Simulation summary

SOGGA run on ScHfPt6 [P4/mmm], neutral Pt vacancy (next to 4 Hf and 8 Pt), 32-atom cell, from the pure elements (remark: doubtful: it includes the strain energy of another functional's geometry) finished: formation energy = 2.7 eV
r²SCAN+rVV10 run on Ni2AuCu [I-4m2], neutral Au antisite on the Ni site (site 1 of 2), supercell size: 32 atoms finished: density of states within about 0.4 eV of the Fermi level = 0.825 states/eV per atom, spin polarisation near the Fermi level = -59.87 %, net spin moment of the cell = 8.697 μB, largest spin moment on one atom = 0.735 μB